Calculated properties

NiV3O8 (P1) by r²SCAN+U (remark: without scattering by spins) -> r2SCAN+U phonon thermal conductivity in the a direction at room temperature from Boltzmann transport theory 5.40 W/(m·K), κ_lat,b (300 K, BTE, r²SCAN+U) 4.41 W/(m·K), κ_ph ∥ c (300 K, BTE, r2SCAN with Hubbard U) 4.45 W/(m·K), maximum directional κ_L at room temperature from the r2SCAN+U phonon Boltzmann transport equation 5.48 W/(m·K), average κ_L at room temperature without isotope scattering (r2SCAN+U, phonon BTE) 4.82 W/(m·K)
orthorhombic Ni3(AsO4)2 by r²SCAN+U (remark: without scattering by spins) -> r2SCAN+U phonon thermal conductivity in the a direction at room temperature from Boltzmann transport theory 14.89 W/(m·K), κ_lat,b (300 K, BTE, r²SCAN+U) 12.98 W/(m·K), κ_ph ∥ c (300 K, BTE, r2SCAN with Hubbard U) 16.61 W/(m·K), maximum directional κ_L at room temperature from the r2SCAN+U phonon Boltzmann transport equation 16.61 W/(m·K), average κ_L at room temperature without isotope scattering (r2SCAN+U, phonon BTE) 14.97 W/(m·K)
Sr2CuSb2O8 (C2/m) by r²SCAN+U (remark: without scattering by spins) -> r2SCAN+U phonon thermal conductivity in the a direction at room temperature from Boltzmann transport theory 6.13 W/(m·K), κ_lat,b (300 K, BTE, r²SCAN+U) 10.16 W/(m·K), κ_ph ∥ c (300 K, BTE, r2SCAN with Hubbard U) 7.79 W/(m·K), maximum directional κ_L at room temperature from the r2SCAN+U phonon Boltzmann transport equation 10.16 W/(m·K), average κ_L at room temperature without isotope scattering (r2SCAN+U, phonon BTE) 8.29 W/(m·K)
SrCu2(SeO3)2Cl2 (P21) by r²SCAN+U (remark: without scattering by spins) -> r2SCAN+U phonon thermal conductivity in the a direction at room temperature from Boltzmann transport theory 1.51 W/(m·K), κ_lat,b (300 K, BTE, r²SCAN+U) 1.37 W/(m·K), κ_ph ∥ c (300 K, BTE, r2SCAN with Hubbard U) 1.47 W/(m·K), maximum directional κ_L at room temperature from the r2SCAN+U phonon Boltzmann transport equation 1.52 W/(m·K), average κ_L at room temperature without isotope scattering (r2SCAN+U, phonon BTE) 1.45 W/(m·K)
SrZnCr(PO4)2 (P-1) by r²SCAN+U (remark: without scattering by spins) -> r2SCAN+U phonon thermal conductivity in the a direction at room temperature from Boltzmann transport theory 1.94 W/(m·K), κ_lat,b (300 K, BTE, r²SCAN+U) 1.99 W/(m·K), κ_ph ∥ c (300 K, BTE, r2SCAN with Hubbard U) 1.78 W/(m·K), maximum directional κ_L at room temperature from the r2SCAN+U phonon Boltzmann transport equation 2.29 W/(m·K), average κ_L at room temperature without isotope scattering (r2SCAN+U, phonon BTE) 1.90 W/(m·K)
MgMo2O4 (Fd-3m) by r²SCAN+U (remark: without scattering by spins) -> r2SCAN+U phonon thermal conductivity in the a direction at room temperature from Boltzmann transport theory 31.31 W/(m·K), κ_lat,b (300 K, BTE, r²SCAN+U) 31.31 W/(m·K), κ_ph ∥ c (300 K, BTE, r2SCAN with Hubbard U) 31.31 W/(m·K), maximum directional κ_L at room temperature from the r2SCAN+U phonon Boltzmann transport equation 31.31 W/(m·K), average κ_L at room temperature without isotope scattering (r2SCAN+U, phonon BTE) 33.84 W/(m·K)
PbMn2O6 (P-31m) by r²SCAN+U (remark: without scattering by spins) -> r2SCAN+U phonon thermal conductivity in the a direction at room temperature from Boltzmann transport theory 19.14 W/(m·K), κ_lat,b (300 K, BTE, r²SCAN+U) 19.14 W/(m·K), κ_ph ∥ c (300 K, BTE, r2SCAN with Hubbard U) 17.02 W/(m·K), maximum directional κ_L at room temperature from the r2SCAN+U phonon Boltzmann transport equation 19.14 W/(m·K), average κ_L at room temperature without isotope scattering (r2SCAN+U, phonon BTE) 18.51 W/(m·K)
PdCrTiO6 (P42nm) by r²SCAN+U (remark: without scattering by spins) -> r2SCAN+U phonon thermal conductivity in the a direction at room temperature from Boltzmann transport theory 9.92 W/(m·K), κ_lat,b (300 K, BTE, r²SCAN+U) 9.92 W/(m·K), κ_ph ∥ c (300 K, BTE, r2SCAN with Hubbard U) 9.94 W/(m·K), maximum directional κ_L at room temperature from the r2SCAN+U phonon Boltzmann transport equation 9.94 W/(m·K), average κ_L at room temperature without isotope scattering (r2SCAN+U, phonon BTE) 10.00 W/(m·K)
Li2NiMnTi2O8 (C2/m) by r²SCAN+U (remark: without scattering by spins) -> r2SCAN+U phonon thermal conductivity in the a direction at room temperature from Boltzmann transport theory 6.67 W/(m·K), κ_lat,b (300 K, BTE, r²SCAN+U) 10.47 W/(m·K), κ_ph ∥ c (300 K, BTE, r2SCAN with Hubbard U) 7.01 W/(m·K), maximum directional κ_L at room temperature from the r2SCAN+U phonon Boltzmann transport equation 10.47 W/(m·K), average κ_L at room temperature without isotope scattering (r2SCAN+U, phonon BTE) 7.89 W/(m·K)
double perovskite Ba2MnMoO6 (Fm-3m) by r²SCAN+U (remark: without scattering by spins) -> r2SCAN+U phonon thermal conductivity in the a direction at room temperature from Boltzmann transport theory 3.60 W/(m·K), κ_lat,b (300 K, BTE, r²SCAN+U) 3.60 W/(m·K), κ_ph ∥ c (300 K, BTE, r2SCAN with Hubbard U) 3.60 W/(m·K), maximum directional κ_L at room temperature from the r2SCAN+U phonon Boltzmann transport equation 3.60 W/(m·K), average κ_L at room temperature without isotope scattering (r2SCAN+U, phonon BTE) 3.62 W/(m·K)
ZnFeF4 (Cmmm) by r²SCAN+U (remark: without scattering by spins) -> r2SCAN+U phonon thermal conductivity in the a direction at room temperature from Boltzmann transport theory 6.26 W/(m·K), κ_lat,b (300 K, BTE, r²SCAN+U) 6.05 W/(m·K), κ_ph ∥ c (300 K, BTE, r2SCAN with Hubbard U) 8.61 W/(m·K), maximum directional κ_L at room temperature from the r2SCAN+U phonon Boltzmann transport equation 8.61 W/(m·K), average κ_L at room temperature without isotope scattering (r2SCAN+U, phonon BTE) 7.01 W/(m·K)
LiMn2P3O10 (P21/m) by r²SCAN+U (remark: without scattering by spins) -> r2SCAN+U phonon thermal conductivity in the a direction at room temperature from Boltzmann transport theory 2.85 W/(m·K), κ_lat,b (300 K, BTE, r²SCAN+U) 2.58 W/(m·K), κ_ph ∥ c (300 K, BTE, r2SCAN with Hubbard U) 3.75 W/(m·K), maximum directional κ_L at room temperature from the r2SCAN+U phonon Boltzmann transport equation 3.75 W/(m·K), average κ_L at room temperature without isotope scattering (r2SCAN+U, phonon BTE) 3.06 W/(m·K)